HSE06 predicts that hexagonal La6Pt4NiAuIn6 in P-62m has a calculated band gap of 0.00 eV.
HISS predicts that a (010) film of Ca2AlSi (about 11 Å thick (on the ordered crystal's own axes), with Sr for the outermost Ca) has a calculated band gap of 0.00 eV.
HSE06 gives monoclinic Mg2ZnAl3Sb3Te3 in Cm a calculated band gap of 2.15 eV.
HSE06 gives the monoclinic Ag3Al(100) surface in C2/m (6.0 Å film) a calculated band gap of 0.00 eV.
LDA predicts that monoclinic Sb3As5Se12 in Pm has a calculated band gap of 0.42 eV.
HSE06 gives a slab cut parallel to the (11-20) plane of SrCuAs (about 8 Å thick (on the ordered crystal's own axes), with Sb for the outermost As) a calculated band gap of 0.21 eV.
HSE06 gives monoclinic Sr2Cu2HfSe5 in C2/m a calculated band gap of 0.82 eV.
HSE06 gives the monoclinic Pd3Ag2Sn(001) surface in P2/m (20.8 Å film) a calculated band gap of 0.00 eV.
BLYP predicts that the (001) surface of LaZrCu in Cmcm (4.9 Å film) has a calculated band gap of 0.00 eV.
LDA gives cubic Nb4MnFe3 in Im-3m a calculated band gap of 0.00 eV.
HSE06 predicts that tetragonal CaMgF4 in P4/mmm has a calculated band gap of 8.45 eV.
HSE12s predicts that a 2D slab of monoclinic PVS4 in C2/m (2 layers) (remark: doubtful) has a calculated band gap of 1.22 eV.